Within r2SCAN+rVV10 with HSE06 band edges, the FeRh(100) (Pm-3m)/NaBr(100) (Fm-3m) interface (remark: this method failed a lab check: a barrier's change between two metals on one substrate) is found to have a Schottky barrier height for electrons of 1.25 eV and a Schottky barrier height for holes of 4.08 eV. the Tl(0001) (P63/mmc)/AlN(0001)A (P63mc) interface was studied in r2SCAN+rVV10 with HSE06 band edges (remark: this method failed a lab check: a barrier's change between two metals on one substrate), where its Schottky barrier height for electrons equals 2.43 eV and its Schottky barrier height for holes equals 3.22 eV. Within r2SCAN+rVV10 with HSE06 band edges, Cmcm Pd3Te2(010) on P42/nmc ZrO2(001) (remark: this method failed a lab check: a barrier's change between two metals on one substrate) is found to have a Schottky barrier height for electrons of 1.44 eV and a Schottky barrier height for holes of 4.25 eV. Lu on BP(110) was studied in r2SCAN with HSE06 band edges (remark: this method failed a lab check: a barrier's change between two contacts on one III–V crystal; this method failed a lab check: a barrier's change between two nitrides or other such compounds on Si or Ge), where its Schottky barrier height for electrons equals 1.25 eV and its Schottky barrier height for holes equals 0.695 eV. Pt(001) in contact with LaInO3(001) (orthorhombic perovskite type) was studied in r2SCAN+rVV10 with HSE06 band edges, where its Schottky barrier height for electrons equals 2.14 eV. Within r2SCAN+rVV10 with HSE06 band edges, the ScS(100) (Fm-3m)/Ge(100) (Fd-3m) interface (remark: this method failed a lab check: a barrier's change between two metals on one substrate) is found to have a Schottky barrier height for electrons of 0.736 eV and a Schottky barrier height for holes of -0.0650 eV. Within r2SCAN+rVV10 with HSE06 band edges, the LuMg(100) (Pm-3m)/NaCl(100) (Fm-3m) interface (remark: this method failed a lab check: a barrier's change between two metals on one substrate) is found to have a Schottky barrier height for electrons of 0.827 eV and a Schottky barrier height for holes of 5.86 eV. Within r2SCAN+rVV10 with HSE06 band edges, Ni(111) in contact with SrSnO3(001) (orthorhombic perovskite type) is found to have a Schottky barrier height for electrons of 0.288 eV. Within r2SCAN+rVV10 with HSE06 band edges, the YNi2(110) (Fd-3m)/SiB3(010) (Imma) interface (remark: this method failed a lab check: a barrier's change between two metals on one substrate) is found to have a Schottky barrier height for electrons of 0.698 eV and a Schottky barrier height for holes of 1.49 eV. monolayer GeS on NbC(100) was studied in r2SCAN+rVV10 with HSE06 band edges (remark: this method failed a lab check: a barrier's change between two contacts, against spectra), where its Schottky barrier height for electrons equals 0.513 eV and its Schottky barrier height for holes equals 1.89 eV. Within r2SCAN+rVV10 with HSE06 band edges, graphite/WSe2 monolayer (remark: this method failed a lab check: a barrier's change between two contacts, against spectra) is found to have a Schottky barrier height for electrons of 1.02 eV and a Schottky barrier height for holes of 0.728 eV. Within r2SCAN+rVV10 with HSE06 band edges, the Cu(111) (Fm-3m)/SrCl2(111) (Fm-3m) interface (remark: this method failed a lab check: a barrier's change between two metals on one substrate) is found to have a Schottky barrier height for electrons of 2.94 eV and a Schottky barrier height for holes of 3.71 eV. the Ti3AlN(110) (Pm-3m)/GaF3(10-14) (R-3c) interface was studied in r2SCAN+rVV10 with HSE06 band edges (remark: this method failed a lab check: a barrier's change between two metals on one substrate), where its Schottky barrier height for electrons equals 1.19 eV and its Schottky barrier height for holes equals 6.57 eV. Ta(110) in contact with LiTaO3(11−20) (lithium niobate type) was studied in r2SCAN+rVV10 with HSE06 band edges, where its Schottky barrier height for electrons equals 1.18 eV. the Au(111) (Fm-3m)/HgF2(111) (Fm-3m) interface, fit 2 was studied in r2SCAN+rVV10 with HSE06 band edges (remark: this method failed a lab check: a barrier's change between two metals on one substrate), where its Schottky barrier height for electrons equals 0.0763 eV and its Schottky barrier height for holes equals 2.41 eV. Within r2SCAN+rVV10 with HSE06 band edges, I4/mmm Pt2Si(112) on P63mc ZnO(11-20) (remark: this method failed a lab check: a barrier's change between two metals on one substrate) is found to have a Schottky barrier height for electrons of 0.348 eV and a Schottky barrier height for holes of 2.17 eV. When TaN on GaN is measured, the Schottky barrier for electrons is 0.68 eV. Within r2SCAN+rVV10 with HSE06 band edges, the TaN(100) (Fm-3m)/GaN(10-10) (P63mc) interface (remark: this method failed a lab check: a barrier's change between two metals on one substrate) is found to have a Schottky barrier height for electrons of 0.884 eV and a Schottky barrier height for holes of 2.32 eV. Within r2SCAN+rVV10 with HSE06 band edges, Fe(110) in contact with Sr-ended SrHfO3(101) (orthorhombic perovskite type) is found to have a Schottky barrier height for electrons of 1.88 eV. Within r2SCAN+rVV10 with HSE06 band edges, the Be(0001) (P63/mmc)/MgO(100) (Fm-3m) interface (remark: this method failed a lab check: a barrier's change between two metals on one substrate) is found to have a Schottky barrier height for electrons of 4.31 eV and a Schottky barrier height for holes of 2.38 eV. In the lab, V on Si shows a Schottky barrier for electrons of 0.67 eV (single crystal, (111) face, 2 Å V deposited at room temperature on sputter-cleaned (7x7) surface, Si 2p core-level photoemission). the interface between V and Si(001) was studied in r2SCAN with HSE06 band edges, where its Schottky barrier height for electrons equals 0.442 eV and its Schottky barrier height for holes equals 0.677 eV. Within r2SCAN+rVV10 with HSE06 band edges, P63/mmc Ti(10-10) on P4/nmm LaOCl(001) (remark: this method failed a lab check: a barrier's change between two metals on one substrate) is found to have a Schottky barrier height for electrons of 1.09 eV and a Schottky barrier height for holes of 4.51 eV. Within r2SCAN+rVV10 with HSE06 band edges, the Pd7Se4(110) (P21212)/Cu2ZnGeSe4(101) (I-42m) interface (remark: this method failed a lab check: a barrier's change between two metals on one substrate) is found to have a Schottky barrier height for electrons of 0.311 eV and a Schottky barrier height for holes of 0.485 eV. amorphous Si0.6Y0.4O1.1N0.47 on 4H-SiC was studied in r2SCAN with hybrid band edges (remark: a learned potential made the glass; this method failed a lab check: barrier for electrons), where its CBO (insulator − the semiconductor) equals 1.88 eV. PdTe2/PtTe2 monolayer was studied in r2SCAN+rVV10 with HSE06 band edges (remark: this method failed a lab check: a barrier's change between two contacts, against spectra), where its Schottky barrier height for electrons equals 0.661 eV and its Schottky barrier height for holes equals -0.00948 eV. Within r2SCAN+rVV10 with HSE06 band edges, the ZrRu(100) (Pm-3m)/GaN(10-10) (P63mc) interface (remark: this method failed a lab check: a barrier's change between two metals on one substrate) is found to have a Schottky barrier height for electrons of 1.14 eV and a Schottky barrier height for holes of 2.06 eV. Within r2SCAN+rVV10 with HSE06 band edges, the Fe(110) (Im-3m)/Si3N4(10-10) (P31c) interface (remark: this method failed a lab check: a barrier's change between two metals on one substrate) is found to have a Schottky barrier height for electrons of 3.75 eV and a Schottky barrier height for holes of 2.40 eV. Zr(0001) in contact with MgF2(101) (rutile type) was studied in r2SCAN+rVV10 with HSE06 band edges, where its Schottky barrier height for electrons equals 2.60 eV. Au(110)/SnSe monolayer was studied in r2SCAN+rVV10 with HSE06 band edges (remark: this method failed a lab check: a barrier's change between two contacts, against spectra), where its Schottky barrier height for electrons equals 0.776 eV and its Schottky barrier height for holes equals 0.769 eV. amorphous Ba2Ta2O7 on 4H-SiC was studied in r2SCAN with hybrid band edges (remark: a learned potential made the glass; this method failed a lab check: barrier for electrons), where its CBO (insulator − the semiconductor) equals 0.400 eV. the Pt(111) (Fm-3m)/LiNbO2(0001) (P63/mmc) interface was studied in r2SCAN+rVV10 with HSE06 band edges (remark: this method failed a lab check: a barrier's change between two metals on one substrate), where its Schottky barrier height for electrons equals 2.23 eV and its Schottky barrier height for holes equals 0.132 eV. Within r2SCAN with HSE06 band edges, the interface between Ti and AlP(001) (remark: this method failed a lab check: a barrier's change between two contacts on one III–V crystal; this method failed a lab check: a barrier's change between two nitrides or other such compounds on Si or Ge) is found to have a Schottky barrier height for electrons of 0.423 eV and a Schottky barrier height for holes of 1.83 eV. AgMg(110) in contact with ZrO2(210) (polar orthorhombic hafnia structure) was studied in r2SCAN+rVV10 with HSE06 band edges, where its Schottky barrier height for electrons equals 1.10 eV.